Simulation summary

- wurtzite GaN in P63mc, Na on Ga's site, charge +1, spin 3/2, about C3v symmetry, nucleus: Ga with 4 N at 1.93 to 1.94 Å, 1.94 Å from the atom with the most spin, mean of 6 alike: r2SCAN on HSE06 geometries quadrupole coupling eQVzz/h of ⁶⁹Ga 11.8 MHz, net spin on the atom (in its Voronoi cell) -0.007 electrons